We ran r2SCAN ΔSCF on HSE06 geometries on an As atom (bonded to 1 Al at 2.47 Å, 1 Ga at 2.53 Å, 1 As at 2.54 Å and 1 In at 2.73 Å; 2.5 Å from the defect's centre; 1.3 Å into the In0.5Ga0.5As from the interface) at an As dangling bond (backed by one Al, one Ga and one In) (charge +1; 1.1 Å into the In0.5Ga0.5As from the interface) in a stack of Al2O3 film on the As-terminated In0.5Ga0.5As(001) substrate (remark: atoms' shifts narrowly missed their lab check; one small model of the interface; the alloy is an ordered stand-in; a final state kept from drawing electrons into an empty level) and found that its core-level As 3d binding-energy shift (relative to the mean line inside the In0.5Ga0.5As without the defect) is 0.87 eV.

We ran HSE06 ΔSCF on r2SCAN geometries on an arsenic–aluminum divacancy in AlAs (charge 0, atom: As with 4 Al at 2.41 to 2.51 Å, 4.0 Å from the defect) (remark: such values missed their lab check; one k-point can split like atoms by about 0.3 eV) and found that its core-level As 3d binding-energy shift (relative to the perfect crystal) is 0.42 eV.

When an interstitial rhodium atom in GaAs (charge -1, atom: As with 4 Ga at 2.40 to 2.55 Å and 1 Rh at 2.47 Å, 2.5 Å from the defect) is calculated with r2SCAN ΔSCF (remark: such values missed their lab check; one k-point can split like atoms by about 0.3 eV), the core-level As 3d binding-energy shift (relative to the perfect crystal) is -0.57 eV, the initial-state part of the As 3d shift (relative to the perfect crystal) is -0.43 eV and the final-state (screening) part of the As 3d shift (relative to the perfect crystal) is -0.14 eV.